Calculated properties

HfZrAg (space group P4/nmm, #129) by HSE06 -> density of states within about 0.2 eV of the Fermi energy 0.339 states/eV per atom
L11 PtCu (space group R-3m), -1.5% uniaxial strain along [11-20] by PBEsol -> density of states within about 0.2 eV of the Fermi energy 0.421 states/eV per atom, mean Fermi speed 7.540 10⁵ m/s, strain energy 2.823 meV atom⁻¹, applied uniaxial stress (σ > 0 for tension) -4.559 GPa
MnFe3PtNi3 (space group Imm2, #44) by PBEsol -> density of states within about 0.2 eV of the Fermi energy 0.980 states/eV per atom, spin polarization ratio near the Fermi energy -3.66 %, largest local magnetic moment (spin contribution) 2.690 μB
MgRh6Cu (space group C2/m, #12) by PBEsol -> density of states within about 0.2 eV of the Fermi energy 0.987 states/eV per atom